{"compound": "Ca6S5Se", "space_group": "C2/m", "method": "HSE06", "calculated energy band gap [eV]": 3.31}
{"compound": "CaNi₄O₈", "space_group": "R3̄m, rhombohedral", "system": "ε_[0001] = -1%, uniaxial", "method": "PET-OMat-S (machine-learned potential)", "volume [Å³ per atom]": 12.0}
{"compound": "magnesium zirconate", "space_group": "R3̄, rhombohedral", "method": "mBJ", "calculated energy band gap [eV]": 5.65}
{"compound": "AgAuIn₂", "space_group": "P4/mmm, tetragonal", "system": "at a pressure of 10 GPa", "method": "HSE12", "volume [Å³ per atom]": 18.7}
{"compound": "KNaI₂Cl₄", "space_group": "P1̄, triclinic", "method": "PBEsol", "remark": "doubtful", "direction-averaged hole mass mh (harmonic mean) [m_0]": 1.778}
{"compound": "HfRh₂Pd", "space_group": "P4/mmm, tetragonal", "method": "PBEsol", "formation enthalpy [eV/atom]": -0.75}
{"compound": "BaSrPdZn", "space_group": "R3m, rhombohedral", "method": "HSEsol", "remark": "doubtful", "mean Fermi speed [10⁵ m/s]": 3.918}
{"compound": "MgZrIrIn", "space_group": "F-43m", "system": "+3% uniaxial strain along [110]", "method": "PET-OMat-S (machine-learned potential)", "volume [Å³ per atom]": 18.4}